Si-I, point defect Re_{Si}, charge 0, spin 1/2, about D2d symmetry, nucleus: Re with 4 Si at 2.37 Å, part of the defect and with the most spin
functional: HSE06 hybrid DFT
remark: transition-metal guests' couplings missed their lab check; a mean over unlike nuclei or directions; the orbital term is left out, and may be large
isotropic ¹⁸⁷Re hyperfine coupling a: 44.6 MHz
axial ¹⁸⁷Re hyperfine coupling b (A∥ = a + 2b): -48.2 MHz

F-terminated m-HfO2(-111) (18.3 F nm⁻²), reaction Hf(NH3)* + 4 F* → Hf vacancy + HfF4(NH3)(g) at a top Hf atom (originally bonded to already come out onto the surface, 6.3 Å from its site, and has 6 F), for a reconstructed variant of the surface, lateral cell area 1.31 nm²
functional: RPBE//r²SCAN+rVV10
remark: not checked against measurements; the surface has many rebuilt forms, and lower ones may exist; the surface is metastable, as it has a lower form
energy required for desorption of the etch product: 0.35 eV

polar orthorhombic (Pca21) ZrO2 with Lu on 12.5% of the cation sites and Ta on 12.5% of the cation sites, stress-free, one quasi-random Zr24Lu4Ta4O64 cell
functional: r2SCAN meta-GGA
remark: not checked against measurements
polycrystalline bulk modulus in the Hill approximation: 191 GPa
G_VRH: 102 GPa

amorphous form of InGaZnO4, O atom (bonded to 2 Ga and 1 Zn; 3.85 Å from the defect) at interstitial H (charge +1; as a hydroxyl; nearest metals Ga at 2.5 Å, Ga at 2.6 Å, In at 2.6 Å, Ga at 2.9 Å and Zn at 3.1 Å)
functional: r2SCAN meta-GGA
remark: not checked against measurements; a learned potential made the glass; without the cell's charged background, about 0.2 eV higher per unit of positive charge; with the core hole its sign may differ
ΔE_B(O 1s, initial state) with respect to the pristine-film O average: 0.28 eV
O 1s binding energy shift in the initial-state approximation, relative to the same atom without the defect: 0.23 eV

Al3Nb (I4/mmm), randomly placed Al atoms on Nb sites, D022 structure, 6.2 per 100 lattice sites, or 25% of the Nb sites
functional: DFT (PBEsol)
typical d_NN(Nb–Nb): 3.81 angstrom
typical nearest-neighbor distance from Nb to Al: 2.72 angstrom
typical d_NN(Al–Al): 2.72 angstrom

Hf-substituted perovskite SrTiO3 (6 Hf on Ti sites per 8 formula units), one quasi-random structure, cell and atomic positions fully optimized
functional: HSE06 on r²SCAN+rVV10 geometries
remark: not checked against measurements
energy of formation from the perovskites, 0.25 SrTiO3 + 0.75 SrHfO3: 50.7 meV per formula unit

process ZnBrI(g) + e⁻ → ZnI(g) + Br⁺(g) + 2e⁻
functional: B2GP-PLYP-D3(BJ)//ωB97X-D3(BJ)
remark: not checked against measurements
thermodynamic threshold energy at 0 K: 15.41 eV

dried a-SiO2 with strained, exposed Si sites and 1.4 free OH/nm², reaction O-H* + PH3 → O-PH2* + H2, cell footprint 1.45 nm², gas pressure set to 10 Pa
functional: transition-state theory on optB88-vdW//r²SCAN+rVV10
remark: r2SCAN+rVV10 missed its lab check on sticking probabilities; one patch of a glass that a learned potential made; other bonds change too; the slab has a lower form; with estimated vibrations
log10 of the surface reaction rate constant relative to the adsorbed state, k in s⁻¹, T = 250 °C: -17.6

Nb(CH3)3* on Si-terminated NbSi2(10-12)
functional: optB88-vdW//rev-vdW-DF2
remark: the same calculation in rev-vdW-DF2 missed its lab check; the surface itself rearranges
formation energy with Nb(s), CH4(g) and H2(g) as reference states: 1.37 eV

CH3NCH2O* → CH3NCH2* + O* on Cu(111)
functional: harmonic transition-state theory on rev-vdW-DF2
remark: this method missed its lab check on barriers
decadic logarithm of the forward rate coefficient in s⁻¹ at 200 °C: 7.2
decadic logarithm of the forward rate coefficient in s⁻¹ at 300 °C: 8.3
decadic logarithm of the forward rate coefficient in s⁻¹ at 400 °C: 9.1
log10 of the backward rate constant in site⁻¹ s⁻¹ at 300 °C and unit coverages: 8.7

amorphous multicomponent oxide with In, Ga and Zn cations in a mole ratio of 10:1:1, O atom (bonded to 4 In; 3.29 Å from the defect) at an O vacancy (charge +2; the missing O was bonded to 4 In; nearest metals In at 2.3 Å, In at 2.4 Å, In at 2.4 Å, In at 2.8 Å and In at 3.4 Å)
functional: HSE06 on r²SCAN geometries
remark: such values missed their lab check; a learned potential made the glass
C_Q(¹⁷O): 1.47 MHz

amorphous hydrogenated silicon carbonitride (a-SiCN:H) containing 39 at.% hydrogen (Si36N22C28H54 model), one H2O molecule, bottleneck of one cell, d(center–nearest atom) = 1.94 Å in the unperturbed host, guest–host d_min = 1.90 Å for H···H
functional: r²SCAN+rVV10
remark: the glass is a bond-switching model; for the intact gas, which may also react with the glass
hopping distance for the barrier crossing: 4.2 angstrom
greatest start-to-end displacement of an atom of the glass matrix in the activated hop: 0.4 angstrom
single-hop migration barrier from the shallower site (coarser settings): 0.23 eV
saddle-point energy of that single hop relative to its lower-energy endpoint (lower-precision settings): 0.45 eV

amorphous LaAlO3 network, reaction La-O + H2O → La-OH + H-O of one molecule with one La-O bond, one representative bond of length 2.48 Å between the attacked La (bound to 8 O) and the departing O (bound to 4 La, at 94°, 98° and 147° to the bond)
functional: r²SCAN on r²SCAN+rVV10 geometries
remark: barely checked against measurements; a learned potential made the glass; other bonds change too; probably about 0.2 eV too low, to judge by coupled cluster on molecules; the search is unsure in glasses with a metal; the attacked bond doesn't fully break
E_TS (vs. free gas + empty glass): 0.20 eV
transition-state energy above the molecule's lowest state beside the bond: 0.20 eV

an adlayer of Al(CH3) on Mo(321), 1.11 nm² cell
functional: rev-vdW-DF2
Φ(θ = 0.9 nm⁻²): 4.20 eV
mean Bader partial charge summed over each adsorbate, at 0.9 adsorbates per square nanometer: 0.36 e
Φ(θ = 3.6 nm⁻²): 4.12 eV
mean Bader partial charge summed over each adsorbate, at 3.6 adsorbates per square nanometer: 0.31 e
Φ(θ = 4.5 nm⁻²): 4.24 eV
mean Bader partial charge summed over each adsorbate, at 4.5 adsorbates per square nanometer: 0.28 e

Ru(0001), with a quarter layer of O in hcp hollows (2×2), F atom (in a molecule with no bond to the surface; bonded to Cl; F-Cl 1.70 Å) of intact adsorbed ClF3, coverage 0.99 per nm²
functional: PBEsol ΔSCF on r²SCAN+rVV10 geometries
remark: its lab check passed, but had no case like this; partly dissociated, with a bond stretched by over 18%; at best metastable, as a reacted form is lower; a charge-transfer final state, so the main line may lie higher
Fermi-referenced F 1s XPS binding energy calibrated to a single measured peak: 683.17 eV

CdPPt5 (P4/mmm), cell and coordinates from the r²SCAN meta-GGA
functional: LAK
average Fermi velocity: 6.40 ×10⁵ m/s